Computed values

- Sb5Te4 (C2/m): r²SCAN density ρ 6.25 g cm⁻³, E_compound − E_competing phases 39 meV/atom, energy of cohesion 2.48 eV per atom, DOS at EF 0.27 per eV per atom